Calculated properties

When NiPdZr2 [Amm2] is calculated with r2SCAN, the net magnetic moment μ is 0.00 μB per atom.